First-principles data

Crystal, Symmetry, System, Theory, Remark, Computed electronic band gap [eV]
(10-10) ScPd₄Ga₂Al surface, R-3m, d_slab = 5.1 Å, HSE12, -, 0.00
ScHI₂, R3m, -, HSE06+D3(BJ), -, 2.72
Ag8AlGa5, Pm, -, PBEsol, -, 0.00
Rb₂MgMnF₆, P4/mmm, -, PBEsol+SOC, not the ground state, 2.02
(100) Sr₄BiTe₂Br surface, I4/mmm, d_slab = 6.6 Å, PBEsol, -, 1.22
BiSbAs₂Se₂, C2/m, -, rev-vdW-DF2, -, 0.00
Sb₆STe₈, Cm, -, HSE06+D3, -, 0.63
CaPtP, Pmc21, "(110) surface, 3.8 Å film", HSE06, -, 0.94
BeAg₂SiSe₄, I-4, -, evGW0@r2SCAN, -, 2.63
(010) OsBiSe surface, P2₁/c, d_slab = 9.6 Å, HSE06, -, 0.00
RuInO₄, P2/c, -, HSEsol, not the ground state, 1.37
SrYZn₂Ga₂, P-3m1, -, WC, -, 0.00